α-cristobalite SiO2(101) with 4.9 OCH3 per nm², reaction OMe* + MoCl5 → Cl* + MoCl4(OMe), 1.63 nm² cell, gas at 10 Pa by transition-state theory on HSE06-D3(BJ)//r2SCAN+rVV10 (remark: r2SCAN+rVV10 missed its lab check on sticking probabilities; an approximate top, which may be no true saddle; with estimated vibrations) => Arrhenius activation energy of the reaction from the adsorbed state (250 °C) 1.22 eV, log10 of the rate constant of the reaction from the adsorbed state in s⁻¹ (250 °C) -0.2, log10 of the reverse rate constant in s⁻¹ (250 °C) -0.2, log10 of the reaction probability per collision (250 °C) -11.1
bare TiN(100), reaction [C8H18O3P]* + Ru(tmm)(CO)3 → [C8H18O3P]Ru(tmm)(CO)2* + CO (Ru(tmm)(CO)3 = tricarbonyl(trimethylenemethane)ruthenium) at a full inhibitor layer of octylphosphonic acid (bound by OctPO3H2 → PC8H18O3* + ½ H2; 5.0 per nm²), 1.78 nm² cell, gas at 10 Pa by transition-state theory on r2SCAN+rVV10 (remark: not checked against measurements; from a constrained structure, not a true saddle; with estimated vibrations) => Arrhenius activation energy of the reaction from the adsorbed state (250 °C) 4.20 eV, log10 of the prefactor of the reaction from the adsorbed state in s⁻¹ (250 °C) 11.3, log10 of the rate constant of the reaction from the adsorbed state in s⁻¹ (250 °C) -29.1, log10 of the reaction probability per collision (250 °C) -42.9
amorphous HfO2 with 6.7 OH per nm², reaction O-H* + HfCpCl3 → O-Hf(C5H5)Cl2* + HCl (HfCpCl3 = trichloro(cyclopentadienyl)hafnium) at a full inhibitor layer of butanethiol (bound by BuSH + OH* → C4H9S* + H2O; 3.3 per nm²), less one molecule per cell,, 1.19 nm² cell, gas at 10 Pa by transition-state theory on ωB97M-V//r2SCAN+rVV10 (remark: not checked against measurements; one patch of a glass that a learned potential made; with estimated vibrations) => Arrhenius activation energy of the reaction from the adsorbed state (250 °C) 1.03 eV, log10 of the rate constant of the reaction from the adsorbed state in s⁻¹ (250 °C) 3.2, log10 of the reverse rate constant in s⁻¹ (250 °C) 10.0, Arrhenius activation energy of desorption of the gaseous product (250 °C) 0.26 eV, log10 of the rate constant of desorption of the gaseous product in s⁻¹ (250 °C) 12.6, log10 of the reaction probability per collision (250 °C) 0.0
clean Cu(110), reaction Ru(tmm)(CO)3 → Ru(tmm)(CO)2* + CO* (Ru(tmm)(CO)3 = tricarbonyl(trimethylenemethane)ruthenium) at a full inhibitor layer of aniline (bound by aniline → C6H6N* + ½ H2; 3.7 per nm²), A = 1.08 nm², P = 10 Pa by transition-state theory on optB88-vdW//r2SCAN+rVV10 (remark: not checked against measurements; from a constrained structure, not a true saddle; with estimated vibrations) => Arrhenius activation energy of the reaction from the adsorbed state (250 °C) 1.20 eV, log10 of the rate constant of the reaction from the adsorbed state in s⁻¹ (250 °C) 1.0, log10 of the reverse rate constant in s⁻¹ (250 °C) 5.6, log10 of the forward rate per site in s⁻¹, ignoring the reverse reaction (250 °C) -6.1